Simulation summary

DD-PBE0 on HSE06 geometries gives In on Ga's site next to Mg on Ga's site in wurtzite GaN (space group P63mc) (charge 0, spin 1/2, about C1 symmetry, nucleus: Ga with 4 N at 1.91 to 1.96 Å, 1.91 Å from the atom with the most spin, the 3rd highest in isotropic coupling's size of 3 such) (remark: may not be the lowest state of this charge; the cell is far too small for this state; sensitive to the k-mesh) a ⁶⁹Ga quadrupole coupling constant of -8.96 MHz and a Voronoi spin population of the atom of -0.002 electrons.